First-principles data

## cubic Fe$_3$NiN (Pm$\bar{3}$m)
r2SCAN meta-GGA results
mean density of states in a window of roughly ±0.4 eV centred on E$_F$: 0.731 states/eV per atom
spin polarisation of the electronic states near the Fermi level: -76.34 %
maximum site-projected spin moment: 2.672 μ_B

## hexagonal TaNbInC (P$\bar{6}$m2), W replacing Ta ($\mathrm{W_{Ta}}$), 1 in 8
DFT-LDA results
mean density of states in a window of roughly ±0.4 eV centred on E$_F$: 0.436 states/eV per atom

## Cd5ZnSeTe5 (Cm)
r2SCAN meta-GGA results
lattice parameter along the a axis: 16.80 Å
b-axis lattice constant: 4.524 Å
cell parameter along the c axis: 10.83 Å

## ordered CdSe0.25S0.25Te0.5 (#6)
DFT (PBEsol) results
E$_f$: -0.5 eV atom⁻¹

## VPdS2 (P-6m2)
HSE06 hybrid DFT results
calculated band-gap energy: 0.0 eV

## trigonal Mo$_2$CrRuN$_4$ (P3m1), neutral antisite Cr on the Mo sublattice ($\mathrm{Cr_{Mo}}$) (site 2 of 2), 32-atom cell, from the pure elements
HSE06 hybrid DFT results
remark: doubtful: it includes the strain energy of another functional's geometry
energy of formation: 1.1 eV

## monoclinic Sc$_6$GeSe$_2$S$_3$ (C2/m), Hf replacing Sc ($\mathrm{Hf_{Sc}}$) (site 2 of 2), 1 in 18
SOGGA11 results
remark: doubtful: it includes the strain energy of another functional's geometry
substitution energy E$_{sub}$: 1.0 eV

## triclinic RbSbF$_3$Br (P$\bar{1}$), (010)-oriented surface, 6.8 Å film
HISS results
calculated minimum direct energy gap: 5.607 eV

## V3Se4 (P63/m), (0001) surface, 5.0 Å film
DFT (PBEsol) results
electron work function: 4.7 eV

## monoclinic Na$_2$Li$_2$IrO$_4$ (C2/m), (001)-oriented surface, 12.0 Å film
DFT (PBEsol) results
net spin moment: 0.1 μ_B/atom

## orthorhombic Sc$_2$In$_2$GaN$_5$ (Immm), (010)-oriented surface, 9.1 Å film
r2SCAN+rVV10 results
surface energy: 1.3 J/m^2

## cubic TiAl$_7$ (Fm$\bar{3}$m)
r2SCAN meta-GGA results
mean density of states in a window of roughly ±0.4 eV centred on E$_F$: 0.567 states/eV per atom

## tetragonal CoSn$_4$ (P4/nbm), (100)-oriented surface, 6.2 Å film
HSE06 hybrid DFT results
remark: doubtful: it includes the strain energy of another functional's geometry
surface energy: 0.2 J/m^2

## rhombohedral Ir$_2$Pd$_3$ (R$\bar{3}$m), (10$\bar{1}$1)-oriented surface, 4.7 Å film
HSE06 hybrid DFT results
electron work function: 5.2 eV

## Y$_2$ZnIn, (110) slab, about 10 Å thick, with Al for the outermost In
DFT (PBEsol) results
mean NN distance: 3.066 Å
thickness between the outermost atoms: 7.689 Å
substituent–host nearest-neighbor distance in the film: 3.145 Å

## CsKTeSe (P3m1)
DD-RSH-CAM results
calculated band-gap energy: 2.4 eV